Calculated properties

| Compound | Symmetry | Case | Functional | Remark | Result |
|---|---|---|---|---|---|
| ZrCr2S4 | C2/m, monoclinic | at 300 kelvin | r²SCAN | metallic, and in good metals electrons carry most of the heat; the lattice part leaves out scattering by electrons, so may be too high | κL along a in a single 100 nm grain 2.7 W m⁻¹ K⁻¹; intragranular κ_lat along the b axis (grain size 100 nm) 3.9 W m⁻¹ K⁻¹; grain-interior phonon thermal conductivity parallel to c at 100 nm grain size 2.4 W m⁻¹ K⁻¹ |
| COS (carbonyl sulfide) | R3m, rhombohedral | - | r2SCAN+rVV10 and r2SCAN | - | single-crystal elastic constant C11 12.8 GPa; single-crystal elastic constant C12 5.5 GPa; single-crystal elastic constant C13 1.0 GPa; single-crystal elastic constant C33 33.2 GPa; single-crystal elastic constant C44 2.5 GPa; single-crystal elastic constant C14 -0.5 GPa |
| Na2Se2O7 | P-1, triclinic | - | r²SCAN | - | electronic dielectric constant 2.56; ε_ionic 3.39; optical index n 1.60; birefringence δ 0.079; reflectivity below the band gap 0.053; electronic dipole polarizability 12.6 Å³ per formula unit |
| Sr2GeSe4 | P2_1, monoclinic | - | r2SCAN+rVV10 and r2SCAN | signs depend on the cell's orientation | piezoelectric modulus d14 0.0 pC/N; piezoelectric modulus d16 3.6 pC/N; piezoelectric modulus d21 -3.8 pC/N; piezoelectric modulus d22 18.0 pC/N; piezoelectric modulus d23 -3.9 pC/N; piezoelectric modulus d25 -3.2 pC/N |